[HLE16] rutile germanium(IV) oxide, Ir_Ge, on 1 of 16 sublattice sites: total spin moment per cell = 0.999 μB, largest on-site spin moment = 0.627 μB
[r²SCAN] tetragonal Ir2PtCuAl8 [P422]: N(E) within ~0.4 eV of E_F = 0.402 states/eV per atom
[r²SCAN] MgAg2GeO4 [I-4] (remark: doubtful: the cell is unstable against strain in DFT): bulk modulus B = 104 GPa
[PET-OMat-S (machine-learned potential)] trigonal Y3PdIn2Al3 [P31m], neutral B_i, 27-atom cell, chemical potentials of the pure elements: formation enthalpy = 1.37 eV
[HSE] monoclinic TaAu5 [C2/m], (110) slab, t_film = 11.1 Å: work function = 4.94 eV
[MACE-MPA-0 (machine-learned potential)] orthorhombic RbNa2H3 [Immm]: softest optical mode frequency at q = 0 (negative if unstable) = 73.32 cm^-1
[GGA-PBEsol] rhombohedral RbNbI6 [R-3]: formation energy from the elements = -0.91 eV atom⁻¹
[LDA] alpha-PbO2-type SnO2 [Pbcn], (110) surface, 3.7 Å film (remark: doubtful: it includes the strain energy of another functional's geometry): specific surface energy = 1.35 J m-2
[HSE] BaYAgTe3 [Cmcm], Sb substituting for Te (3-fold site), 1 in 18: calculated widest gap in the density of states around E_F = 1.163 eV, calculated HOMO-LUMO energy gap ΔE_HL = 0.000 eV
[r²SCAN] ilmenite-type ZnGeO3 [R-3], Ir substituting for Zn, 1 in 8: lattice constant a = 4.996 Å, c = 13.94 Å, average bond length at the dopant site (3 nearest neighbors) = 2.098 Å, relative change in volume per atom = 1.861 %
[r²SCAN] cubic perovskite strontium nickelate (remark: doubtful): N(E) within ~0.4 eV of E_F = 0.718 states/eV per atom, largest on-site spin moment = 0.735 μB, spin polarization ratio near the Fermi energy = -28.96 %
[RPA@r²SCAN] tetragonal TiCr5Si2 [P-4m2]: alloy formation enthalpy from the Pm-3n parent compounds Ti3Si and Cr3Si = -20.80 meV atom⁻¹
[HSE12s] monoclinic AgSbSe3 [C2/m], (100) slab, t_film = 20.4 Å: work function = 5.51 eV
[HSE] rhombohedral TlCoF6 [R-3]: largest on-site spin moment = 3.321 μB
[r²SCAN] hexagonal Sc3PdAl3Si2 [P-62m]: N(E) within ~0.2 eV of E_F = 0.379 states/eV per atom
[GGA-PBEsol] A15 Mo3Ge [Pm-3n], In substituting for Ge, 1 in 8: substitution energy = 1.37 eV
[GGA-PBEsol] LaCo4Al [P-6m2], Ba substituting for La, 1 in 6: N(E) within ~0.4 eV of E_F = 1.188 states/eV per atom, spin polarization ratio near the Fermi energy = -56.25 %, total spin moment per cell = 24.24 μB, largest on-site spin moment = 1.466 μB
[r²SCAN+D3(BJ)] orthorhombic RbLiO [Pnma]: calculated widest gap in the density of states around E_F = 3.135 eV, calculated HOMO-LUMO energy gap ΔE_HL = 3.135 eV
[GGA-PBEsol] tetragonal La5P4S [I4/mmm], (100) slab, t_film = 8.4 Å: specific surface energy = 1.27 J m-2
[r²SCAN] tetragonal Au4Cu3 [I4/mmm]: volume = 15.0 Å3/atom
[HSE06+D3(BJ)] monoclinic Sb8Se3 [C2/m]: N(E) within ~0.4 eV of E_F = 0.120 states/eV per atom
[GGA-PBEsol] Ti6Co2NiPd3 [Cmmm]: formation energy from the elements = -0.47 eV atom⁻¹
[HISS] trigonal Sr3Mn2FeO9 [P3m1], neutral Vac_Mn (site 1 of 2), 45 atoms/cell: total spin moment per cell = 7 μB, largest on-site spin moment = 2.869 μB
[r²SCAN] cubic MgFeIr2 [Fm-3m]: formation energy from the elements = -0.28 eV atom⁻¹
[GGA-PBEsol] Heusler FeCo2Ge [Fm-3m], Mg_Co, 25% Mg substitution: average bond length at the dopant site (8 nearest neighbors) = 2.617 Å, relative change in volume per atom = 5.909 %
[LDA] triclinic Bi3SbAsSe2 [P-1] (remark: doubtful: it includes the strain energy of another functional's geometry): alloy formation enthalpy from the C2/m parent compounds Bi3Sb2Se2 and Bi3As2Se2 = 5.742 meV atom⁻¹
[LDA] monoclinic Ti3RhIr8 [P2/m]: N(E) within ~0.4 eV of E_F = 0.754 states/eV per atom
[GGA-PBEsol] orthorhombic ScNiP [Pnma], (100) slab, t_film = 12.5 Å: N(E) within ~0.2 eV of E_F = 0.485 states/eV per atom
[GGA-PBEsol] orthorhombic La5NiTe2 [Pbam], (010) slab, t_film = 18.8 Å: specific surface energy = 0.82 J m-2
[SOGGA] tetragonal TiCo2Pt [P4/mmm], neutral Vac_Pt, 32-atom cell, chemical potentials of the pure elements (remark: doubtful: it includes the strain energy of another functional's geometry): formation enthalpy = 3.89 eV
[HISS] tetragonal Y8InSe4 [I4/m]: N(E) within ~0.4 eV of E_F = 0.457 states/eV per atom
[GGA-PBEsol] tetragonal Ba3Nb2S7 [I4/mmm], neutral Vac_Ba (12-fold site), 24 atoms/cell (remark: doubtful: the average over energy may be far from the value at the Fermi level itself, and can even change the other way): N(E) within ~0.4 eV of E_F = 0.254 states/eV per atom